{"formula": "a-SiO2 (4.1 OH/nm²)", "case": "reaction Mo(CO)6 → Mo(CO)5* + CO at a full inhibitor layer of butylphosphonic acid (bound by BuPO3H2 + OH* → PC4H10O3* + H2O; 3.4 per nm²), A = 1.45 nm², P = 10 Pa", "xc": "transition-state theory on HSE06-D3(BJ)//r2SCAN+rVV10", "remark": "not checked against measurements; from a constrained structure, not a true saddle; one patch of a glass that a learned potential made; the slab has a lower form; with estimated vibrations", "log10 of the rate constant of the reaction from the adsorbed state in s⁻¹ (250 °C)": -11.7}
{"formula": "a-Al2O3 (7.2 OH/nm²)", "case": "reaction [C5H7O2]* + Mo(NtBu)2(NMe2)2 → NMe2* + [C5H7O2]Mo(NtBu)2(NMe2)* (Mo(NtBu)2(NMe2)2 = bis(tert-butylimido)bis(dimethylamido)molybdenum) at a full inhibitor layer of acetylacetone (enol) (bound by Hacac + OH* → C5H7O2* + H2O; 3.6 per nm²), less one molecule per cell,, A = 1.11 nm², P = 10 Pa", "xc": "transition-state theory on optB88-vdW//r2SCAN+rVV10", "remark": "not checked against measurements; a lower path may exist; crowded by its periodic images; one patch of a glass that a learned potential made; the slab has a lower form; with estimated vibrations", "log10 of the rate constant of the reaction from the adsorbed state in s⁻¹ (250 °C)": -18.1}
{"formula": "a-HfO2 (6.7 OH/nm²)", "case": "reaction O-H* + Mo(C6H6)2 → O-Mo(C6H6)(C6H6·H)*, A = 1.19 nm², P = 10 Pa", "xc": "transition-state theory on rev-vdW-DF2//r2SCAN+rVV10", "remark": "this method missed its lab check on sticking probabilities; a lower path may exist; one patch of a glass that a learned potential made; with estimated vibrations", "log10 of the rate constant of the reaction from the adsorbed state in s⁻¹ (250 °C)": -2.0}
{"formula": "clean Ru(0001)", "case": "reaction [C6H15O3Si]* + Hf(OtBu)4 → OtBu* + [C6H15O3Si]Hf(OtBu)3* (Hf(OtBu)4 = tetrakis(tert-butoxo)hafnium) at a full inhibitor layer of trimethoxy(propyl)silane (bound by Si(nPr)(OMe)3 → SiC6H15O3* + ½ H2; 1.9 per nm²), A = 1.57 nm², P = 10 Pa", "xc": "transition-state theory on optB88-vdW//r2SCAN+rVV10", "remark": "not checked against measurements; a structure isn't fully relaxed; from a constrained structure, not a true saddle; with estimated vibrations", "log10 of the rate constant of the reaction from the adsorbed state in s⁻¹ (250 °C)": -15.9}
{"formula": "amorphous Si3N4 with 4.3 NH2 and 4.3 NH per nm²", "case": "reaction N-H* + SiHCl3 → N-SiCl3* + H2, 1.16 nm² cell, gas at 10 Pa", "xc": "transition-state theory on rev-vdW-DF2//r2SCAN+rVV10", "remark": "this method missed its lab check on sticking probabilities; includes a surface proton's move; its edge-sharing tetrahedra may be unusually reactive; one patch of a glass that a learned potential made; other bonds change too; the slab has a lower form; with estimated vibrations", "log10 of the rate constant of the reaction from the adsorbed state in s⁻¹ (250 °C)": 4.2}
{"formula": "clean W(110)", "case": "reaction [C5H14NSi]* + Hf(MeCp)2Me(OMe) → Me* + [C5H14NSi]Hf(MeCp)2(OMe)* (Hf(MeCp)2Me(OMe) = methoxo(methyl)bis(methylcyclopentadienyl)hafnium) at a full inhibitor layer of (dimethylamino)trimethylsilane (bound by SiMe3(NMe2) → SiC5H14N* + ½ H2; 2.0 per nm²), A = 1.48 nm², P = 10 Pa", "xc": "transition-state theory on rev-vdW-DF2//r2SCAN+rVV10", "remark": "not checked against measurements; from a constrained structure, not a true saddle; with estimated vibrations", "log10 of the rate constant of the reaction from the adsorbed state in s⁻¹ (250 °C)": -9.8}